Calculated properties

According to ωB97M-V/SMD//B3LYP-D4 with no outer waters, the [Au(C₂O₄)₂]⁻ anion in water (square planar, singlet, ligand bound by 4 carboxyl O; ligand, in any protonation state: oxalate) has an intrinsic atomic orbital charge on Au of 1.50 e and a mean intrinsic atomic orbital charge per oxalate ligand of -1.25 e.

According to ωB97M-V/SMD//B3LYP-D4 with no outer waters, Au(C₃H₃O₄)(H₂O)₃²⁺ (aq) (square planar, singlet, ligand bound by 1 carboxyl O, protonated at carboxyl O; ligand, in any protonation state: malonate) has an intrinsic atomic orbital charge on Au of 1.56 e, an intrinsic atomic orbital charge on the malonate ligand of -0.37 e, a mean intrinsic atomic orbital charge per water ligand of 0.27 e and an intrinsic atomic orbital charge on the most positive H of 0.476 e.